| Crystal | Space group | System | Method | Remark | Effective mass of electrons [m_0] | observed |
|---|---|---|---|---|---|---|
| β-tridymite silicon(IV) oxide | No. 194 | - | PBE+D3(BJ) | - | 0.97 | SiO2 (amorphous): electron mass 0.5 m_e (film, tunnelling effective mass, thermally grown thin oxide, Fowler-Nordheim tunnelling) |
| YGaAl2N4 | No. 111 | - | GGA-PBE | - | 0.24 | - |
| SnGeSi2O8 | No. 5 | uniaxial [100] strain of -0.8% | r2SCAN+rVV10 | - | 0.54 | - |
| demicheleite-(Br) (bismuth thiobromide) | - | uniaxial [010] strain of +1.2% | r2SCAN+D3(BJ) | - | 0.43 | - |
| LiAl5S8 | F-43m | - | GGA-PBE | doubtful | 0.33 | - |
| Sc2Ti2O7 | Fd-3m | on the lattice of Yb2Ti2O7 | GGA-PBEsol | - | 1.16 | - |
| Ba3HfTi2O9 | No. 164 | - | GGA-PBEsol | - | 0.62 | - |
| c-zirconium oxide | - | - | GGA-PBEsol | - | 0.75 | - |